Compound; Symmetry; Case; Functional; Remark; Result
Ti2Ir2NiCuGa2; P-4m2; -; DFT (PBEsol); -; density of states within about 0.4 eV of the Fermi energy 0.721 states/eV per atom
InAlO3; R3c; (11-20) surface, 7.7 Å film; DFT (PBEsol); -; VBM depth below vacuum 6.62 eV
Cd₂OS; Cm, monoclinic; -; HSE06 hybrid DFT; -; heat of formation -0.86 eV per atom
Hf₂TiMoSi₂; P2₁/m, monoclinic; -; PET-MAD-S 1.6 (machine-learned potential); -; lowest ω_opt(Γ) (< 0 if imaginary) 88.43 cm⁻¹
Cu₃PS₂Se₂; Pmn2₁, orthorhombic; Sb atom occupying a Se lattice site (site 1 of 2), 1 out of 8; r2SCAN meta-GGA; -; "unit-cell edge length a 7.330 Å; b 6.585 Å; unit-cell edge length c 6.291 Å; average distance from the dopant site to its 4 nearest neighbors 2.508 Å; volumetric strain based on volume per atom 1.469 %"
Zr3Ag; Pm-3n; -; AM05+SOC; -; density of states within about 0.4 eV of the Fermi energy 1.173 states/eV per atom
CdHg₂Se₂Te; Cmc2₁, orthorhombic; -; SOGGA; doubtful: it includes the strain energy of another functional's geometry; heat of formation -0.24 eV per atom
KCO₂H (100) surface; Cmcm, orthorhombic; thickness t = 8.8 Å; SCAN; -; electron affinity (EA) 2.38 eV
Zr3NiAuCuAl3; P3; neutral B interstitial, 27-atom cell; r2SCAN meta-GGA; -; maximum host-atom displacement Δr_max 0.177 Å
V6Mo; R-3; -; MACE-MPA-0 (machine-learned potential); -; "single-crystal elastic constant C44 61.17 GPa; polycrystalline Poisson's ratio ν (Hill average) 0.409; longitudinal sound speed in the polycrystalline material 5.912 km s⁻¹; speed of sound (shear waves, polycrystal) 2.325 km s⁻¹; Debye temperature derived from elastic moduli 327.8 K"
Co₄Ni; I4/m, tetragonal; -; r2SCAN meta-GGA; -; "unit-cell edge length a 5.512 Å; unit-cell edge length c 3.523 Å; crystal density 9.136 g/cm³; ⟨dNN⟩ 2.459 Å; average distance from Co to its 12 nearest neighbors 2.474 Å"
SrRuZnP; P4/nmm, tetragonal; neutral missing Zn atom, 32-site supercell; HSEsol; -; density of states within about 0.4 eV of the Fermi energy 0.361 states/eV per atom